DFT results

formula & symmetry & method & result \\
\hline
NaInAs2O7 & C2/c & r2SCAN & per-atom electron population of the occupied As(4p) states 1.2; occupied As 4p band centre relative to the VBM -4.46 eV; per-atom electron population of the occupied O(2p) states 4.9; occupied O 2p band centre relative to the VBM -2.11 eV \\
Mg-Mo-Sn compound MgMoSn$_4$ & I4/mcm & r2SCAN & per-atom electron population of the occupied Mo(4d) states 5.7; Mo 4d-band center vs. E$_F$ (occupied states) -1.62 eV; per-atom electron population of the occupied Sn(5s) states 1.5; Sn 5s-band center vs. E$_F$ (occupied states) -6.96 eV; per-atom electron population of the occupied Sn(5p) states 2.7; Sn 5p-band center vs. E$_F$ (occupied states) -2.89 eV \\
BaZnIn$_2$Ge (barium zinc indium germanide) & Imm2 & r2SCAN & per-atom electron population of the occupied In(5p) states 2.5; In 5p-band center vs. E$_F$ (occupied states) -3.21 eV; per-atom electron population of the occupied Ge(4s) states 1.5; Ge 4s-band center vs. E$_F$ (occupied states) -8.63 eV; per-atom electron population of the occupied Ge(4p) states 3.4; Ge 4p-band center vs. E$_F$ (occupied states) -2.80 eV \\
C$_7$H$_{14}$Cl$_2$O$_3$ & Pmn2$_1$ & r²SCAN+rVV10 & per-atom electron population of the occupied Cl(3p) states 5.1; occupied Cl 3p band centre relative to the VBM -2.47 eV \\
C$_{12}$H$_8$N$_4$S$_4$Zn & C2/c & r²SCAN+rVV10 & per-atom electron population of the occupied H(1s) states 0.7; occupied H 1s band centre relative to the VBM -6.35 eV; per-atom electron population of the occupied S(3p) states 4.1; occupied S 3p band centre relative to the VBM -2.34 eV \\
Ca-Ni-Pd compound CaNi$_2$Pd & R-3m & r2SCAN & per-atom electron population of the occupied Ni(3d) states 8.9; Ni 3d-band center vs. E$_F$ (occupied states) -1.67 eV; per-atom electron population of the occupied Pd(4d) states 9.5; Pd 4d-band center vs. E$_F$ (occupied states) -3.19 eV \\
Mg3Zn4Al2 & C2/m & r2SCAN & per-atom electron population of the occupied Zn(3d) states 10; Zn 3d-band center vs. E$_F$ (occupied states) -7.80 eV; per-atom electron population of the occupied Al(3p) states 3.6; Al 3p-band center vs. E$_F$ (occupied states) -3.18 eV \\
BaSrCa2 & F-43m & r2SCAN & per-atom electron population of the occupied Ba(5p) states 6.0; Ba 5p-band center vs. E$_F$ (occupied states) -14.51 eV \\
Ti-Co-Pd compound Ti$_6$Co$_5$Pd & Immm & r2SCAN & per-atom electron population of the occupied Ti(3d) states 2.9; Ti 3d-band center vs. E$_F$ (occupied states) -2.29 eV; per-atom electron population of the occupied Co(3d) states 7.8; Co 3d-band center vs. E$_F$ (occupied states) -2.71 eV; per-atom electron population of the occupied Pd(4d) states 9.1; Pd 4d-band center vs. E$_F$ (occupied states) -4.55 eV \\
Ba-Ca-La-Rh compound BaCaLa$_2$Rh & P4/mmm & r2SCAN & per-atom electron population of the occupied Ba(5p) states 5.9; Ba 5p-band center vs. E$_F$ (occupied states) -14.43 eV; per-atom electron population of the occupied La(5d) states 2.3; La 5d-band center vs. E$_F$ (occupied states) -1.39 eV; per-atom electron population of the occupied La(4f) states 0.2; La 4f-band center vs. E$_F$ (occupied states) -1.79 eV \\
potassium tin tribromide & Cmcm & r²SCAN+rVV10 & per-atom electron population of the occupied K(3p) states 6.0; occupied K 3p band centre relative to the VBM -13.28 eV; per-atom electron population of the occupied Sn(5s) states 2.0; occupied Sn 5s band centre relative to the VBM -5.25 eV; per-atom electron population of the occupied Sn(5p) states 1.4; per-atom electron population of the occupied Br(4p) states 5.5 \\
SrLaCuTe3 & P21/m & r²SCAN+rVV10 & per-atom electron population of the occupied La(5d) states 1.9; per-atom electron population of the occupied La(4f) states 0.2; occupied La 4f band centre relative to the VBM -1.56 eV; per-atom electron population of the occupied Cu(3d) states 9.8; occupied Cu 3d band centre relative to the VBM -2.07 eV; per-atom electron population of the occupied Te(5s) states 1.7 \\
Y-Fe-Rh-Ga compound Y$_2$FeRhGa$_4$ & Amm2 & r2SCAN & per-atom electron population of the occupied Ga(4s) states 1.1; Ga 4s-band center vs. E$_F$ (occupied states) -6.70 eV; per-atom electron population of the occupied Ga(4p) states 2.3; Ga 4p-band center vs. E$_F$ (occupied states) -2.81 eV \\
lead diiodide & P6$_3$mc & r²SCAN+rVV10 & per-atom electron population of the occupied Pb(6s) states 2.0; occupied Pb 6s band centre relative to the VBM -6.91 eV; per-atom electron population of the occupied Pb(6p) states 1.6; per-atom electron population of the occupied I(5p) states 5.3; occupied I 5p band centre relative to the VBM -1.56 eV \\
Mo$_2$Br$_8$Cl & C2/m & r²SCAN+U+rVV10 & per-atom electron population of the occupied Mo(4d) states 4.6; occupied Mo 4d band centre relative to the VBM -3.42 eV; per-atom electron population of the occupied Br(4p) states 5.2; occupied Br 4p band centre relative to the VBM -2.14 eV; per-atom electron population of the occupied Cl(3p) states 5.5; occupied Cl 3p band centre relative to the VBM -2.69 eV \\
Ce-Cd compound CeCd$_2$ & P6/mmm & r2SCAN & per-atom electron population of the occupied Ce(5d) states 2.8; Ce 5d-band center vs. E$_F$ (occupied states) -1.77 eV; per-atom electron population of the occupied Ce(4f) states 1.2; Ce 4f-band center vs. E$_F$ (occupied states) -0.49 eV; per-atom electron population of the occupied Cd(4d) states 9.9; Cd 4d-band center vs. E$_F$ (occupied states) -9.05 eV \\
Hf-Zn-Ga compound Hf$_2$Zn$_3$Ga & Fmmm & r2SCAN & per-atom electron population of the occupied Ga(4p) states 3.1; Ga 4p-band center vs. E$_F$ (occupied states) -3.11 eV \\
Y-Co-Sn compound Y$_{12}$Co$_5$Sn & Immm & r2SCAN & per-atom electron population of the occupied Sn(5p) states 3.3; Sn 5p-band center vs. E$_F$ (occupied states) -2.09 eV \\
pyrochlore cadmium pyrotantalate & - & r2SCAN & per-atom electron population of the occupied Cd(4d) states 10; occupied Cd 4d band centre relative to the VBM -6.04 eV; per-atom electron population of the occupied Ta(5d) states 2.3; occupied Ta 5d band centre relative to the VBM -3.82 eV; per-atom electron population of the occupied O(2p) states 5.0; occupied O 2p band centre relative to the VBM -2.13 eV \\
La$_2$MgIr$_4$P$_3$ (lanthanum magnesium iridium phosphide) & P-4m2 & r2SCAN & per-atom electron population of the occupied P(3p) states 3.6; P 3p-band center vs. E$_F$ (occupied states) -5.14 eV \\
MgRhB & P6222 & r2SCAN & per-atom electron population of the occupied Rh(4d) states 8.4; Rh 4d-band center vs. E$_F$ (occupied states) -3.27 eV; per-atom electron population of the occupied B(2p) states 2.7; B 2p-band center vs. E$_F$ (occupied states) -4.42 eV \\
Li$_3$PaO$_4$ (lithium protactinium oxide) & I4/mmm & r2SCAN & per-atom electron population of the occupied Pa(6d) states 1.7; occupied Pa 6d band centre relative to the VBM -3.55 eV; per-atom electron population of the occupied Pa(5f) states 1.6; occupied Pa 5f band centre relative to the VBM -1.96 eV; per-atom electron population of the occupied O(2p) states 4.8; occupied O 2p band centre relative to the VBM -2.38 eV \\
Rb2MgGeCl6 & Fm-3m & r²SCAN+rVV10 & per-atom electron population of the occupied Rb(4p) states 6.0; occupied Rb 4p band centre relative to the VBM -9.62 eV; per-atom electron population of the occupied Ge(4s) states 1.9; occupied Ge 4s band centre relative to the VBM -5.42 eV; per-atom electron population of the occupied Ge(4p) states 1.5; per-atom electron population of the occupied Cl(3p) states 5.6 \\
Rh-Pt-Ga compound Rh$_2$PtGa$_3$ & P-3m1 & r2SCAN & per-atom electron population of the occupied Rh(4d) states 8.4; Rh 4d-band center vs. E$_F$ (occupied states) -3.07 eV; per-atom electron population of the occupied Pt(5d) states 9.0; Pt 5d-band center vs. E$_F$ (occupied states) -4.40 eV; per-atom electron population of the occupied Ga(4s) states 1.0; Ga 4s-band center vs. E$_F$ (occupied states) -8.27 eV \\
RbSe$_2$IO$_8$ & C2/m & r2SCAN & per-atom electron population of the occupied Rb(4p) states 6.0; occupied Rb 4p band centre relative to the VBM -8.11 eV; per-atom electron population of the occupied Se(4p) states 1.4; occupied Se 4p band centre relative to the VBM -5.59 eV; per-atom electron population of the occupied I(5p) states 3.3; occupied I 5p band centre relative to the VBM -3.04 eV \\
Sc4RhPt2Zn & R-3m & r2SCAN & per-atom electron population of the occupied Sc(3d) states 1.9; Sc 3d-band center vs. E$_F$ (occupied states) -2.64 eV; per-atom electron population of the occupied Rh(4d) states 8.4; Rh 4d-band center vs. E$_F$ (occupied states) -2.75 eV; per-atom electron population of the occupied Pt(5d) states 9.0; Pt 5d-band center vs. E$_F$ (occupied states) -3.98 eV \\
Co2FeSe4 & C2/m & r2SCAN & per-atom electron population of the occupied Co(3d) states 7.8; Co 3d-band center vs. E$_F$ (occupied states) -1.95 eV; per-atom electron population of the occupied Fe(3d) states 6.5; Fe 3d-band center vs. E$_F$ (occupied states) -3.16 eV; per-atom electron population of the occupied Se(4p) states 4.5; Se 4p-band center vs. E$_F$ (occupied states) -4.03 eV \\
CuMnCr$_4$S$_8$ (copper manganese chromium sulfide) & F-43m & r2SCAN & per-atom electron population of the occupied Cu(3d) states 9.6; Cu 3d-band center vs. E$_F$ (occupied states) -2.03 eV; per-atom electron population of the occupied Mn(3d) states 5.2; Mn 3d-band center vs. E$_F$ (occupied states) -3.25 eV; per-atom electron population of the occupied Cr(3d) states 4.7; Cr 3d-band center vs. E$_F$ (occupied states) -2.35 eV \\
GdYb(PO4)2 & I-4m2 & r2SCAN & per-atom electron population of the occupied Yb(4f) states 13; occupied Yb 4f band centre relative to the VBM -1.43 eV; per-atom electron population of the occupied P(3p) states 1.0; occupied P 3p band centre relative to the VBM -5.05 eV; per-atom electron population of the occupied O(2p) states 5.0; occupied O 2p band centre relative to the VBM -2.61 eV \\
K3Ac2ScS6 & C2/m & r²SCAN+rVV10 & per-atom electron population of the occupied S(3p) states 4.9; occupied S 3p band centre relative to the VBM -1.09 eV \\
PuSBr & Pmmn & r²SCAN+rVV10 & per-atom electron population of the occupied Pu(6d) states 1.9; per-atom electron population of the occupied Pu(5f) states 5.3; occupied Pu 5f band centre relative to the VBM -0.70 eV; per-atom electron population of the occupied S(3p) states 4.5; occupied S 3p band centre relative to the VBM -2.87 eV; per-atom electron population of the occupied Br(4p) states 5.2 \\
Pr2SiO4Te & P21/c & r2SCAN & per-atom electron population of the occupied Pr(5d) states 1.3; occupied Pr 5d band centre relative to the VBM -4.05 eV; per-atom electron population of the occupied Si(3p) states 0.8; occupied Si 3p band centre relative to the VBM -6.23 eV; per-atom electron population of the occupied O(2p) states 5.0; occupied O 2p band centre relative to the VBM -4.63 eV \\